{"compound": "triclinic lead hafnium vanadium oxide (PbHfV2O8)", "space_group": "No. 2", "method": "r2SCAN+U", "ΔE_f [eV atom⁻¹]": -2.6}
{"compound": "monoclinic In2Te3Se2", "space_group": "No. 8", "method": "r2SCAN+rVV10", "ΔE_f [eV atom⁻¹]": -0.4}
{"compound": "rhombohedral CdGaAsTe", "space_group": "No. 160", "method": "HSE06", "ΔE_f [eV atom⁻¹]": -0.4}
{"compound": "hexagonal potassium niobium sulfide (KNbS2)", "space_group": "No. 187", "method": "r2SCAN+rVV10", "ΔE_f [eV atom⁻¹]": -1.4}
{"compound": "tetragonal Zn2GeSiSb4", "space_group": "No. 82", "method": "HSE06", "ΔE_f [eV atom⁻¹]": -0.1}
{"compound": "tetragonal scandium cobalt silicide (ScCo2Si2)", "space_group": "No. 139", "method": "PBEsol", "ΔE_f [eV atom⁻¹]": -0.9}
{"compound": "monoclinic manganese vanadium oxide (MnV5O12)", "space_group": "No. 13", "method": "r2SCAN+U", "ΔE_f [eV atom⁻¹]": -2.4}
{"compound": "hexagonal Ba-Au compound BaAu5", "space_group": "No. 191", "method": "r2SCAN", "ΔE_f [eV atom⁻¹]": -0.5}
{"compound": "orthorhombic zirconium oxide (Zr3O2)", "space_group": "No. 38", "method": "PBEsol", "ΔE_f [eV atom⁻¹]": -2.2}
{"compound": "hexagonal praseodymium nickel arsenide (Pr2NiAs2)", "space_group": "No. 194", "method": "r2SCAN", "ΔE_f [eV atom⁻¹]": -1.4}
{"compound": "hexagonal palladium telluride (Pd2Te3)", "space_group": "No. 194", "method": "rev-vdW-DF2", "ΔE_f [eV atom⁻¹]": -0.3}
{"compound": "monoclinic silica", "space_group": "No. 12", "method": "r2SCAN", "ΔE_f [eV atom⁻¹]": -3.0, "lab value": "SiO2 (phase not stated): formation enthalpy = -910.7 kJ/mol (298 K)"}
{"compound": "monoclinic Li3MgGeP3", "space_group": "No. 9", "method": "r2SCANh", "ΔE_f [eV atom⁻¹]": -0.6}
{"compound": "orthorhombic (ClF4)(BF4)", "space_group": "No. 38", "method": "r2SCAN+rVV10", "ΔE_f [eV atom⁻¹]": -1.6}
{"compound": "rhombohedral cesium sodium bromide (CsNa8Br)", "space_group": "No. 160", "method": "optB86b-vdW", "ΔE_f [eV atom⁻¹]": -0.3}
{"compound": "monoclinic lead thiosilicate", "space_group": "No. 14", "method": "r2SCAN+rVV10", "ΔE_f [eV atom⁻¹]": -0.8}
{"compound": "orthorhombic MnSi6C5N2", "space_group": "No. 58", "method": "r2SCAN", "ΔE_f [eV atom⁻¹]": -0.5}
{"compound": "cubic Ti-W-Tc compound TiW2Tc", "space_group": "No. 216", "method": "r2SCAN", "ΔE_f [eV atom⁻¹]": -0.2}
{"compound": "tetragonal SrCuTeF", "space_group": "No. 129", "method": "r2SCAN", "ΔE_f [eV atom⁻¹]": -2.1}
{"compound": "rhombohedral bismuth magnesium gallium oxide (BiMg2GaO6)", "space_group": "No. 146", "method": "r2SCAN", "ΔE_f [eV atom⁻¹]": -2.1}
{"compound": "cubic Sc-Zr-Cu compound ScZrCu2", "space_group": "No. 225", "method": "r2SCAN", "ΔE_f [eV atom⁻¹]": -0.2}
{"compound": "monoclinic lanthanum beryllate", "space_group": "No. 15", "method": "r2SCAN", "ΔE_f [eV atom⁻¹]": -3.4}
{"compound": "SnTaO3N", "space_group": "Cm", "method": "r2SCAN", "ΔE_f [eV atom⁻¹]": -2.0}
{"compound": "orthorhombic zinc telluride", "space_group": "No. 63", "method": "r2SCAN+rVV10", "ΔE_f [eV atom⁻¹]": -0.3, "lab value": "ZnTe (F-43m): formation enthalpy = -30 kcal/mol, or -0.65 eV/atom (298 K)"}